{"formula": "gas-phase dissociative ionization e⁻ + MoMe2 → MoMe + CH3⁺ + 2 e⁻", "xc": "B2GP-PLYP-D3(BJ)//ωB97X-D3(BJ)", "remark": "not checked against measurements", "thermochemical onset at 0 K [eV]": 12.10}
{"formula": "gas-phase electron-impact dissociative ionization WO2Cl + e⁻ → O⁺ + WOCl + 2e⁻", "xc": "r2SCAN-D4//ωB97X-D3(BJ)", "remark": "not checked against measurements", "thermochemical onset at 0 K [eV]": 21.02}
{"formula": "the gas-phase dissociative ionization e⁻ + HNC → CN + H⁺ + 2 e⁻", "case": "parent molecule: hydrogen isocyanide", "xc": "B2GP-PLYP-D3(BJ)//ωB97X-D3(BJ)", "remark": "this method's mean absolute error is over its lab check's limit", "thermochemical onset at 0 K [eV]": 18.43}
{"formula": "the gas-phase ion-pair formation e⁻ + SnOF → SnO⁺ + F⁻ + e⁻", "xc": "ωB97M-V//ωB97X-D3(BJ)", "remark": "not checked against measurements", "thermochemical onset at 0 K [eV]": 9.22}